| Compound | Symmetry | System | Theory | Mean atomic volume [Å3/atom] |
|---|---|---|---|---|
| S₂V₃ | I4/mmm, No. 139 | - | r2SCAN+D3(BJ) | 14.3 |
| Ag₃SbSe₃ | R3c, No. 161 | - | HSE06 | 26.0 |
| KNaS | P4/nmm, No. 129 | - | PBEsol | 25.3 |
| CuAu-ordered GaAlN2 | P-4m2 | at 12 GPa | PBEsol | 10.3 |